Within ωB97M-V/SMD//B3LYP-D4, cleavage of the Si–O bond of a SiF2-O unit in the ring cluster SiF2O(SiH2O)4 (modelling SiO2) by HF in aqueous solution (with 3 extra explicit water molecules and 1 M etchant, via an associative route) (remark: this method missed its lab check) is found to have a free energy of the product complex with respect to the isolated reactants at 25 °C of 25.9 kJ/mol.